| Crystal | Space group | System | Functional | Remark | Result |
|---|---|---|---|---|---|
| SrAu3Zn2 | P6/mmm, No. 191 | Li atom occupying a Zn lattice site, 16.7% Li | PBEsol | - | density of states within about 0.4 eV of the Fermi energy 0.409 states/eV per atom |
| W2Mo4C5Si | P3m1, No. 156 | vanadium atom occupying a W lattice site (6-fold site), 25% V | optB88-vdW | - | density of states within about 0.4 eV of the Fermi energy 0.401 states/eV per atom |
| FeCoNi4 | Pm | - | r²SCAN | - | density of states within about 0.4 eV of the Fermi energy 0.681 states/eV per atom; spin polarization around the Fermi energy -60.17 %; largest local spin magnetic moment μ_spin 3.092 μB |
| Hf3GaN2 | P63/mmc | S substituting for N, 1 in 16 | HSE06 | - | density of states within about 0.4 eV of the Fermi energy 0.256 states/eV per atom |
| HfNb2WC3 | R3m | - | HISS | - | density of states within about 0.4 eV of the Fermi energy 0.214 states/eV per atom |
| Zr3Ir2RhAl3 | P31m, No. 157 | neutral interstitial C, 27-atom cell | r²SCAN | - | density of states within about 0.4 eV of the Fermi energy 0.510 states/eV per atom |
| La2Rh4Ga3Al | C222, No. 21 | - | WC | - | density of states within about 0.4 eV of the Fermi energy 0.563 states/eV per atom |
| CoPdNi | P3m1, No. 156 | - | PBEsol | - | density of states within about 0.4 eV of the Fermi energy 1.195 states/eV per atom; spin polarization around the Fermi energy -60.32 %; largest local spin magnetic moment μ_spin 1.852 μB |
| Y2Pd6B | Fm-3m, No. 225 | Zn atom occupying a Pd lattice site, 1 in 24 | BEEF-vdW | - | density of states within about 0.4 eV of the Fermi energy 0.410 states/eV per atom |
| Ti4SbN2S | P-6m2, No. 187 | neutral N vacancy, 32-atom cell | vdW-DF3-opt1 | - | density of states within about 0.4 eV of the Fermi energy 0.595 states/eV per atom |
| SnSi5C3Ge3 | Pmm2, No. 25 | As atom occupying a C lattice site (site 1 of 3), 1 in 12 | r2SCAN+SOC | - | density of states within about 0.4 eV of the Fermi energy 0.090 states/eV per atom |
| CaYPd6 | P4/mmm | Sr substituting for Ca, 1 in 4 | HSE03 | - | density of states within about 0.4 eV of the Fermi energy 0.409 states/eV per atom |
| W3VS4Se4 | Cm, No. 8 | - | rev-vdW-DF2 | - | density of states within about 0.4 eV of the Fermi energy 0.316 states/eV per atom |
| Hf2Ta3Nb3C8 | C2/m | - | GAM | - | density of states within about 0.4 eV of the Fermi energy 0.327 states/eV per atom |
| Pd2P | P31m | Zn substituting for Pd (11-fold site), 1 in 18 | r²SCAN | doubtful: this method may have relaxed the cell to another structure than the given one | density of states within about 0.4 eV of the Fermi energy 0.462 states/eV per atom |
| Sc7CBr12 | R3, No. 146 | S atom occupying a Br lattice site (site 3 of 4), 1 in 24 | HISS | - | density of states within about 0.4 eV of the Fermi energy 0.181 states/eV per atom |
| La3Pd2CuIn3 | P31m | neutral Pd-on-In antisite, 27-atom cell | r2SCAN+SOC | - | density of states within about 0.4 eV of the Fermi energy 0.578 states/eV per atom |
| BaZn2GeSi | I4mm, No. 107 | Sr atom occupying a Ba lattice site, 1 in 5 | WC | - | density of states within about 0.4 eV of the Fermi energy 0.196 states/eV per atom |
| Ba4Ag2Ga | R-3m, No. 166 | neutral Ag vacancy, 28-atom cell | r2SCAN+SOC | - | density of states within about 0.4 eV of the Fermi energy 0.783 states/eV per atom |
| Nb3Mo2Co | P4/mmm, No. 123 | - | HSE06 | - | density of states within about 0.4 eV of the Fermi energy 0.570 states/eV per atom |
| GaAl3N2As2 | Pm | neutral Al-on-Ga antisite, 32-atom cell | r²SCAN | - | density of states within about 0.4 eV of the Fermi energy 0.027 states/eV per atom |
| Zr4Au2ZnHg | Cmmm | - | SOGGA | - | density of states within about 0.4 eV of the Fermi energy 0.940 states/eV per atom |
| NiPt | C2/m, No. 12 | Zn atom occupying a Ni lattice site (next to 4 Ni and 8 Pt), 1 in 16 | HSE06 | doubtful: the cells may be in different spin or electronic states, so their differences needn't come from the stated change | density of states within about 0.4 eV of the Fermi energy 0.324 states/eV per atom; spin polarization around the Fermi energy -19.15 %; total spin moment ms of the cell 18.41 μB; largest local spin magnetic moment μ_spin 1.316 μB |
| L12 TiIr3 | Pm-3m, No. 221 | Sc atom occupying a Ti lattice site, 1 in 8 | TM | - | density of states within about 0.4 eV of the Fermi energy 0.770 states/eV per atom |
| Sc6Ge2PS3 | P-1 | Cl substituting for S (site 2 of 2), 1 in 9 | LDA | - | density of states within about 0.4 eV of the Fermi energy 0.298 states/eV per atom |
| NbRhSi | Pnma, No. 62 | neutral Rh vacancy, 24-atom cell | r²SCAN | - | density of states within about 0.4 eV of the Fermi energy 0.449 states/eV per atom |
| MgAg6Al | P4/mmm, No. 123 | Hg atom occupying an Al lattice site, 1 in 4 | PBEsol | - | density of states within about 0.4 eV of the Fermi energy 0.285 states/eV per atom |
| molybdenum phosphide (MoP) | P-6m2, No. 187 | F atom occupying a P lattice site, 25% F | HSEsol | - | density of states within about 0.4 eV of the Fermi energy 0.347 states/eV per atom |
| Mg3Y3RhAgCu | P3, No. 143 | - | PBEsol | - | density of states within about 0.4 eV of the Fermi energy 0.760 states/eV per atom |
| Y8CSe3S4 | R-3m, No. 166 | - | HSE06 | - | density of states within about 0.4 eV of the Fermi energy 0.293 states/eV per atom |
| Sr2IrCo | R3m, No. 160 | - | r²SCAN | - | density of states within about 0.4 eV of the Fermi energy 0.626 states/eV per atom; spin polarization around the Fermi energy -28.40 %; largest local spin magnetic moment μ_spin 1.598 μB |
| CaAu10Ag2 | P-1, No. 2 | Mg atom occupying an Ag lattice site, 1 in 4 | HISS | - | density of states within about 0.4 eV of the Fermi energy 0.223 states/eV per atom |